HfO2 (Pca21), Al on Hf's site next to interstitial H, in its lowest form at each charge by HSE (remark: not checked against measurements) → change in defect formation energy at -1.5% volumetric strain under hydrostatic deformation, charge state -2, Fermi level at the VBM 23 meV, change in defect formation energy at +1.5% volumetric strain under hydrostatic deformation, charge state -2, Fermi level at the VBM -43 meV, strain-induced shift in formation energy under -2% in-plane biaxial strain on (001), q = -2, E_F = E_VBM -229 meV, strain-induced shift in formation energy under +2% in-plane biaxial strain on (001), q = -2, E_F = E_VBM -69 meV, formation energy change ΔE_form at the VBM for defect charge -2 (uniaxial stress ∥ [100], -1% strain) -20 meV, formation energy change ΔE_form at the VBM for defect charge -2 (uniaxial stress ∥ [100], +1% strain) -13 meV
3C-carborundum (F-43m, No. 216), (B(C)–N(C)) defect complex, charge-state-specific ground-state geometry by HSE (remark: not checked against measurements) → change in defect formation energy at -1.5% volumetric strain under hydrostatic deformation, charge state 0 48 meV, change in defect formation energy at +1.5% volumetric strain under hydrostatic deformation, charge state 0 -48 meV, formation energy shift for q = 0 under -2% in-plane biaxial strain on (001), energetically preferred orientation 65 meV, formation energy shift for q = 0 under +2% in-plane biaxial strain on (001), energetically preferred orientation -98 meV, formation energy at -1% strain under [110] uniaxial stress relative to the unstrained crystal, charge state 0, energetically most favourable orientation 17 meV, formation energy at +1% strain under [110] uniaxial stress relative to the unstrained crystal, charge state 0, energetically most favourable orientation -26 meV